Calculated properties

Compound, System, Method, Remark, "Adsorption energy, defined as E(adsorbate/surface) − E(surface) − E(free adsorbate) [eV]"
"HCOOH on p(2×2)-O/Ru(0001), 0.25 ML O in hcp hollows", molecularly adsorbed at 0.99 per nm², vdW-DF2, not checked against measurements, -0.90
SiMe3Cl adsorbed on α-cristobalite SiO2(101) with 2.4 OSiMe3 and 2.4 OH per nm², molecularly adsorbed at 0.61 per nm², RPA+rSE@PBEsol//r2SCAN+rVV10, not checked against measurements; one of several forms of this termination, -0.40
RuO4 on an a-HfO2 surface with an OH density of 6.7 nm⁻², molecularly adsorbed at 0.84 per nm², rev-vdW-DF2//r2SCAN+rVV10, "not checked against measurements; the gap nearly closes, so it's sensitive to the cell and method; one small patch, and a learned potential made the glass", -0.65
FeCp2 adsorbed on bare Cu(111), molecularly adsorbed at 1.14 per nm², r2SCAN+rVV10, this method missed its lab check, -0.80
"WCl6 adsorbed on Si(100)-(2×1), with one H on each dimer atom", "coverage 0.85 per nm², intact", RPBE-D3//r2SCAN+rVV10, "not checked against measurements; the gap nearly closes, so it's sensitive to the cell and method", -0.58
"adsorption system of CH4 on hydroxylated ZrO2(-111) (monoclinic phase), 4.5 bridging OH nm^-2", molecularly adsorbed at 0.75 per nm², RPBE-D3//r2SCAN+rVV10, not checked against measurements, -0.24
Hf(OMe)4 adsorbed on bare Mo(110), molecularly adsorbed at 0.89 per nm², vdW-DF2, "the same calculation in r2SCAN+rVV10 missed its lab check; counts from the monomer, though the vapour can be largely dimers", -2.03
GaMe3 adsorbed on β-Si3N4(0001) with 6.0 NH2 and 6.0 NH per nm², "coverage 0.67 per nm², intact", ωB97M-V//r2SCAN+rVV10, not checked against measurements, -1.06